{"compound": "TiMoCo", "space_group": "Ima2", "system": "Pt substituting for Co, 1 in 8", "method": "r²SCAN", "electronic density of states near the Fermi level (within about 0.4 eV) [states/eV per atom]": 0.972}
{"compound": "rock-salt ZrC", "space_group": "Fm-3m", "system": "Ta substituting for Zr, 12.5% Ta", "method": "GGA-PBEsol", "electronic density of states near the Fermi level (within about 0.4 eV) [states/eV per atom]": 0.182}
{"compound": "rock-salt TiC", "space_group": "Fm-3m", "method": "GGA-PBEsol", "electronic density of states near the Fermi level (within about 0.4 eV) [states/eV per atom]": 0.161, "isotropically averaged Drude plasma energy [eV]": 3.565, "product of resistivity and electron mean free path, averaged over directions [10⁻¹⁶ Ω m²]": 23.93}
{"compound": "rhombohedral platinum bismuth antimonide Pt2Bi3Sb", "space_group": "R-3", "system": "Pb_Sb, 1/4 substitution", "method": "r²SCAN", "electronic density of states near the Fermi level (within about 0.4 eV) [states/eV per atom]": 0.346}
{"compound": "hexagonal tantalum molybdenum sulfide TaMoS4", "space_group": "P-6m2", "system": "Cl_S (next to 3 Mo), x_Cl = 25%", "method": "PBE+D3(BJ)", "electronic density of states near the Fermi level (within about 0.4 eV) [states/eV per atom]": 0.698}
{"compound": "cubic thallium silver titanium fluoride Tl2AgTiF6", "space_group": "Fm-3m", "method": "GGA-PBE", "remark": "doubtful", "electronic density of states near the Fermi level (within about 0.4 eV) [states/eV per atom]": 0.494}
{"compound": "orthorhombic Ag2Ti2SiGe", "space_group": "Pmn2_1", "method": "GGA-PBEsol", "electronic density of states near the Fermi level (within about 0.4 eV) [states/eV per atom]": 0.729}
{"compound": "Si4CSn3", "space_group": "Pmm2", "method": "SCAN", "electronic density of states near the Fermi level (within about 0.4 eV) [states/eV per atom]": 0.109}
{"compound": "Hf3Zr2CN4", "space_group": "Cm", "system": "neutral Hf vacancy (site 2 of 3), 30-atom cell", "method": "GGA-PBEsol", "electronic density of states near the Fermi level (within about 0.4 eV) [states/eV per atom]": 0.217}
{"compound": "TaSnSe4", "space_group": "P2/m", "system": "Bi substituting for Sn, 1 in 4", "method": "r2SCAN+rVV10", "electronic density of states near the Fermi level (within about 0.4 eV) [states/eV per atom]": 0.292}
{"compound": "orthorhombic ordered WGe0.25Si1.75", "space_group": "Amm2", "method": "SCAN", "electronic density of states near the Fermi level (within about 0.4 eV) [states/eV per atom]": 0.104}
{"compound": "monoclinic Mo3ReS6Se2", "space_group": "Cm", "system": "neutral V_Mo (site 2 of 3), supercell size: 24 atoms", "method": "r2SCAN+D3(BJ)", "electronic density of states near the Fermi level (within about 0.4 eV) [states/eV per atom]": 0.370}
{"compound": "cubic PdS2", "method": "optB86b-vdW", "electronic density of states near the Fermi level (within about 0.4 eV) [states/eV per atom]": 0.573}
{"compound": "tetragonal CoCuAl4 intermetallic", "space_group": "I422", "method": "GGA-PBE", "electronic density of states near the Fermi level (within about 0.4 eV) [states/eV per atom]": 0.494}
{"compound": "orthorhombic ordered Sn0.125Ge0.875", "space_group": "Amm2", "method": "GGA-PBE", "electronic density of states near the Fermi level (within about 0.4 eV) [states/eV per atom]": 0.079}
{"compound": "Pt4GeSi3", "space_group": "Pm", "method": "rev-vdW-DF2", "electronic density of states near the Fermi level (within about 0.4 eV) [states/eV per atom]": 0.256}
{"compound": "monoclinic Pt2SSe2Te", "space_group": "Pm", "system": "As_Te, x_As = 25%", "method": "r²SCAN", "electronic density of states near the Fermi level (within about 0.4 eV) [states/eV per atom]": 0.222}
{"compound": "rhombohedral TiTaCN", "space_group": "R3m", "system": "vanadium atom occupying a Ti lattice site, 1/13 substitution", "method": "r²SCAN", "electronic density of states near the Fermi level (within about 0.4 eV) [states/eV per atom]": 0.322}
{"compound": "orthorhombic Rh2Sn intermetallic", "space_group": "Pnma", "system": "In_Sn, x_In = 25%", "method": "GGA-PBE", "electronic density of states near the Fermi level (within about 0.4 eV) [states/eV per atom]": 0.737}
{"compound": "rhombohedral hafnium zirconium chromium nitride HfZr2CrN4", "space_group": "R3m", "method": "GGA-PBE", "electronic density of states near the Fermi level (within about 0.4 eV) [states/eV per atom]": 0.294, "spin polarization near EF [%]": -24.00, "largest local magnetic moment (spin contribution) [Bohr magnetons]": 2.121}
{"compound": "tetragonal strontium gold silicide SrAuSi3", "space_group": "I4mm", "method": "r²SCAN", "electronic density of states near the Fermi level (within about 0.4 eV) [states/eV per atom]": 0.244}
{"compound": "tetragonal Ge2SiC", "space_group": "P-4m2", "method": "r²SCAN", "electronic density of states near the Fermi level (within about 0.4 eV) [states/eV per atom]": 0.055}
{"compound": "orthorhombic Ti2CN", "space_group": "Pmmn", "system": "Pb_Ti (next to 2 C and 4 N), x_Pb = 12.5%", "method": "r2SCAN+SOC", "electronic density of states near the Fermi level (within about 0.4 eV) [states/eV per atom]": 0.351}
{"compound": "orthorhombic IrRh2Al3 intermetallic", "space_group": "Cmmm", "method": "r²SCAN", "remark": "doubtful", "electronic density of states near the Fermi level (within about 0.4 eV) [states/eV per atom]": 0.255}
{"compound": "rhombohedral hafnium tantalum carbide HfTaC2", "space_group": "R-3m", "method": "WC", "electronic density of states near the Fermi level (within about 0.4 eV) [states/eV per atom]": 0.247}
{"compound": "hexagonal Ti6GaBSb", "space_group": "P-6", "system": "neutral V_Ti (14-fold site), supercell size: 27 atoms", "method": "GGA-PBE", "electronic density of states near the Fermi level (within about 0.4 eV) [states/eV per atom]": 0.983}
{"compound": "rhombohedral RuAl intermetallic", "space_group": "R-3m", "system": "Ge_Al, (111)-oriented, in-plane biaxial strain of -1.5%, 1 of 16 sites doped", "method": "GGA-PBEsol", "electronic density of states near the Fermi level (within about 0.4 eV) [states/eV per atom]": 0.681}
{"compound": "cubic Si7C", "space_group": "P-43m", "method": "GGA-PBE", "electronic density of states near the Fermi level (within about 0.4 eV) [states/eV per atom]": 0.083, "highest phonon frequency at q = 0 for the cell used in the calculation [cm⁻¹]": 574.2, "alloy formation energy referenced to the Fd-3m phases of carbon and silicon [meV/atom]": 176.5}
{"compound": "monoclinic BaBiO3", "space_group": "C2/m", "method": "r²SCAN", "electronic density of states near the Fermi level (within about 0.4 eV) [states/eV per atom]": 0.048}
{"compound": "cubic YSn3", "system": "Hf_Y, x_Hf = 25%", "method": "GGA-PBE", "remark": "doubtful", "electronic density of states near the Fermi level (within about 0.4 eV) [states/eV per atom]": 0.554}
{"compound": "tetragonal Si3C", "space_group": "P-4m2", "system": "neutral V_Si (next to 2 C), supercell size: 32 atoms", "method": "r²SCAN", "electronic density of states near the Fermi level (within about 0.4 eV) [states/eV per atom]": 0.192}
{"compound": "monoclinic iridium telluride IrTe2", "space_group": "C2/m", "system": "Al_Ir, doped with 25% aluminum and biaxially strained by +0.75% in the (11-20) plane", "method": "DFT-LDA", "electronic density of states near the Fermi level (within about 0.4 eV) [states/eV per atom]": 0.521}